Simulation summary

Task: estimate the r2SCAN meta-GGA result for Cu4In in I4/m.
Answer: DOS at the Fermi level 0.29 per eV per atom

Task: estimate the r2SCAN meta-GGA result for orthorhombic La₂Ag₃Al in Fmmm.
Answer: ε1 at 633 nm -10 and dielectric loss factor ε″ at 633 nm wavelength 13

Q: What does r²SCAN+rVV10 give for Tl2PbS2 in P-3m1?
A: The optical absorption per unit volume of a small spherical particle in water between 400 and 700 nm is 7.1 μm²/μm³ and the optical absorption per unit volume of a small spherical particle in water between 700 and 1350 nm is 0.88 μm²/μm³.

Task: estimate the r²SCAN + SOC result for triclinic C₁₂H₈CuIN₄ in P1̄.
Answer: valence-band spin splitting 0.00 meV, k-linear spin-splitting coefficient of the valence band 0.00 eV Å, spin splitting ΔCB 0.00 meV and conduction-band spin-splitting coefficient α 0.00 eV Å

Task: estimate the r²SCAN+rVV10 result for rhombohedral Ag₂PtF₆ in R3̄.
Answer: in-plane (ab) hole effective mass 8.5 m₀ and hole mass parallel to the c-axis 21 m₀

Q: What does r2SCAN meta-GGA give for CsHgCdF6 in C2/m?
A: The E_above_hull is 42 meV/atom, the cohesive energy is 2.91 eV atom⁻¹, the density is 5.56 g/cm3 and the E_form (SOC) is -2.079 eV atom⁻¹.

Task: estimate the r2SCAN meta-GGA result for monoclinic Sc₆Bi₃As₂Te in C2/m.
Answer: interband ε2 averaged over 800–2500 nm 11

Task: estimate the r2SCAN meta-GGA result for Zr6PdGa in Pm-3.
Answer: average volume per atom 20.5 Å³ per atom

Q: What does r2SCAN meta-GGA give for Ti5Si in R32?
A: The bulk modulus B0 is 129 GPa.

Task: estimate the r2SCAN meta-GGA result for tetragonal CaIn₁₅Sn₄ in P4/mmm.
Answer: calculated band gap including spin-orbit coupling 0.00 eV

Q: What does r²SCAN+rVV10 give for orthorhombic In₃AsSe₂S in Pmn2₁?
A: The average volume per atom is 28.4 Å³ per atom.

Task: estimate the r²SCAN+rVV10 result for triclinic C₁₂H₁₄CoN₄O₆ in P1̄.
Answer: average net Bader charge per Co atom 1.44 e, average net Bader charge per C atom 0.66 e, average net Bader charge per O atom -1.26 e, average net Bader charge per N atom -1.29 e and average net Bader charge per H atom 0.24 e

In experiments on SiO2 (amorphous, fused quartz fiber), the density is 2.2 g/cm³. In experiments on SiO2 (phase not stated), the cohesive energy is 1864.9 kJ/mol (enthalpy of atomisation at 298 K).
Task: estimate the r2SCAN meta-GGA result for monoclinic silicon(IV) oxide in P2₁/c.
Answer: E_above_hull 9 meV/atom, cohesive energy 6.46 eV atom⁻¹ and density 2.36 g/cm3

Task: estimate the r2SCAN meta-GGA result for monoclinic Bi₂GeO₅ in C2/c.
Answer: Ge 4p electron count per atom (filled states) 1.0, occupied Ge 4p band centre relative to the VBM -4.25 eV, O 2p electron count per atom (filled states) 5.0 and occupied O 2p band centre relative to the VBM -2.65 eV

Q: What does r2SCAN meta-GGA give for trigonal InSiO₃ in P3̄1m?
A: The K/μ is 2.39, the longitudinal sound velocity is 6.61 km s⁻¹, the transverse speed of sound is 3.43 km s⁻¹, the mean sound speed is 3.84 km s⁻¹, the Debye temperature is 482 K and the κ_min is 1.3 W/mK.

Task: estimate the r2SCAN meta-GGA result for hexagonal VCo₄Pt in P6/mmm.
Answer: shear modulus 94.9 GPa, Young modulus 245 GPa, ν 0.29, density 11 g/cm3, K 197 GPa and universal anisotropy index (5G_V/GR + KV/KR − 6) 0.40

Task: estimate the r²SCAN+rVV10 result for monoclinic C₆H₄N₂O₂S₃ in P2₁/c.
Answer: ΔHf -0.06 eV atom⁻¹

Q: What does r2SCAN meta-GGA give for Y2CoIr3P4 in P-4m2?
A: The D(EF) with spin-orbit interaction is 0.43 per eV per atom and the cohesive energy Ec including the spin-orbit interaction is 5.59 eV atom⁻¹.

Task: estimate the r2SCAN meta-GGA result for tetragonal Mg₆AuGa in I4/mmm.
Answer: L* 93, color coordinate a* 1, CIELAB b* 1 and chroma in the CIE L*a*b* colour space 1

Task: estimate the r²SCAN+rVV10 result for orthorhombic Rb₂MnCrS₄ in Fddd.
Answer: S 3p electron count per atom (filled states) 4.8 and occupied S 3p band centre relative to the VBM -2.80 eV

Task: estimate the r2SCAN meta-GGA result for monoclinic La₆RuPt₂ in P2₁/c.
Answer: La 5d PDOS at EF (states/eV/La atom) 1.07, La 4f PDOS at EF (states/eV/La atom) 0.099, Ru 4d PDOS at EF (states/eV/Ru atom) 0.28 and Pt 5d PDOS at EF (states/eV/Pt atom) 0.12

Q: What does r2SCAN meta-GGA give for tetragonal La₅Zn₂Bi in I4/mcm?
A: The magnetic moment per atom is 0.07 μB per atom.

Q: What does r2SCAN meta-GGA give for hexagonal EuCoOSe in P6₃mc?
A: The magnetic moment per atom is 1.00 μB per atom.

Task: estimate the r²SCAN+U result for monoclinic CrTiO₄ in P2/c.
Answer: Curie temperature (Tc) 114 K, molecular-field ordering temperature 149 K, Weiss temperature θW 149 K, magnon bandwidth 62 meV, Dsw 115 meV Å² and exchange stiffness A 1.6 pJ/m